| Compound | Space group | Functional | Remark | Energy of mixing from Cu2InAlTe4 and Au2InAlTe4 in the I-42m structure [meV/atom] |
|---|---|---|---|---|
| AlAuCuInTe4 | I-4 | LDA | doubtful: it includes the strain energy of another functional's geometry | -4.240 |